1. Tl₃SCl (space group C2/m, monoclinic), Tl-site Ca (CaTl) (next to 3 S), site fraction 1/18: r²SCAN+rVV10 lattice constant a 12.09 Å, length of lattice vector b 3.964 Å, lattice parameter c 12.41 Å, mean distance between the dopant and its 3 nearest neighbours 2.679 Å, atomic volume change ΔΩ/Ω_0 -1.193 %